According to TASK on r2SCAN+rVV10 geometries, Cl-substituted 2H-WSe2 (P63/mmc, 6.25% of the Se sublattice, 2.0×10²¹ dopants/cm³) (bulk layered crystal, periodic array of neutral dopants, at the undoped r2SCAN+rVV10 lattice, no spin-orbit coupling) (remark: not checked against measurements; the sampled k-points may miss some valleys) has an E_F relative to the CB edge (undoped host, equal number of excess electrons, jellium countercharge) of 0.233 eV.

At the r2SCAN level, hydrogen-doped cubic SrTiO3 (space group Pm-3m), 4.17% O-site substitution, 2.1×10²¹ cm⁻³ (periodic array of neutral dopants, at the undoped r2SCAN lattice, no spin-orbit coupling) (remark: not checked against measurements) shows a height of the Fermi level above the conduction band bottom of 0.204 eV.

At the HSE06 on r2SCAN geometries level, AlSb (space group F-43m) doped with Te to 1.1×10²¹ cm⁻³ (6.25% substitution of Sb) (periodic array of neutral dopants, at the undoped r2SCAN+rVV10 lattice, no spin-orbit coupling) (remark: not checked against measurements; the sampled k-points may miss some valleys) shows a height of the Fermi level above the conduction band bottom of 0.274 eV.

According to r2SCAN, InGaZnO4 (R3m) doped with scandium to 7.7×10²⁰ atoms/cm³ (6.25% of the zinc sites) (crystal with Ga and Zn in separate layers, periodic array of neutral dopants, at the undoped r2SCAN lattice, no spin-orbit coupling) (remark: not checked against measurements) has a height of the Fermi level above the conduction band bottom of 0.981 eV.